Task: estimate the r2SCAN-D4//ωB97X-D3(BJ) result for the gas-phase dissociative ionization e⁻ + CF3CH2I → CH2ICF2 + F⁺ + 2 e⁻ (parent molecule: 1,1,1-trifluoro-2-iodoethane).
Answer: thermochemical threshold energy at 0 K 22.49 eV

Task: estimate the B2GP-PLYP-D3(BJ)//ωB97X-D3(BJ) result for dissociative electron capture by gaseous CoI3 to give CoI2 + I⁻ (remark: not checked against measurements).
Answer: thermochemical threshold energy at 0 K -1.87 eV

Q: What does B2GP-PLYP-D3(BJ)//ωB97X-D3(BJ) give for the gas-phase dissociative ionization e⁻ + LaOCl → LaCl⁺ + O + 2 e⁻ (remark: not checked against measurements)?
A: The thermochemical threshold energy at 0 K is 13.28 eV.

Q: What does ωB97M-V//ωB97X-D3(BJ) give for the gas-phase ion-pair formation e⁻ + HfCl3(NMe2) → HfCl3⁺ + NMe2⁻ + e⁻ (remark: not checked against measurements)?
A: The thermochemical threshold energy at 0 K is 11.52 eV.